Calculated properties

Lu2CCl2 (R-3m), start: HSE06
functional: G₀W₀@HSE06
lowest direct HSE06+G0W0 bandgap: 2.29 eV
excess of the smallest direct quasiparticle bandgap over the fundamental one in one-shot GW from HSE06: 0.12 eV

K2VAsO5 (Pm), start: HSE06
functional: G₀W₀@HSE06
lowest direct HSE06+G0W0 bandgap: 3.71 eV
excess of the smallest direct quasiparticle bandgap over the fundamental one in one-shot GW from HSE06: 0.00 eV

orthorhombic Cs2PtTe2 (Immm), start: HSE06
functional: G₀W₀@HSE06
lowest direct HSE06+G0W0 bandgap: 2.86 eV
excess of the smallest direct quasiparticle bandgap over the fundamental one in one-shot GW from HSE06: 0.57 eV

Cs2Au2ZnAs2 (C2/m), start: HSE06
functional: G₀W₀@HSE06
lowest direct HSE06+G0W0 bandgap: 3.13 eV
excess of the smallest direct quasiparticle bandgap over the fundamental one in one-shot GW from HSE06: 0.22 eV

orthorhombic KBa2LaS4 (Cmmm), start: HSE06
functional: G₀W₀@HSE06
lowest direct HSE06+G0W0 bandgap: 4.14 eV
excess of the smallest direct quasiparticle bandgap over the fundamental one in one-shot GW from HSE06: 0.00 eV

tetragonal CsSrAs (P4/nmm), start: HSE06
functional: G₀W₀@HSE06
lowest direct HSE06+G0W0 bandgap: 2.48 eV
excess of the smallest direct quasiparticle bandgap over the fundamental one in one-shot GW from HSE06: 0.17 eV

orthorhombic Ba5Bi2O9(O2) (Amm2)
functional: G₀W₀@HSE06
lowest direct HSE06+G0W0 bandgap: 3.89 eV
excess of the smallest direct quasiparticle bandgap over the fundamental one in one-shot GW from HSE06: 0.02 eV

rhombohedral NH4I7 (R3m), start: HSE06
functional: G₀W₀@HSE06
lowest direct HSE06+G0W0 bandgap: 2.56 eV
excess of the smallest direct quasiparticle bandgap over the fundamental one in one-shot GW from HSE06: 0.00 eV

rock-salt strontium monoxide (Fm-3m), start: HSE06
functional: G₀W₀@HSE06
lowest direct HSE06+G0W0 bandgap: 6.18 eV
excess of the smallest direct quasiparticle bandgap over the fundamental one in one-shot GW from HSE06: 0.12 eV
lab value: smallest direct gap 5.79 eV (NaCl type, single crystal, 2 K, direct gap at X point)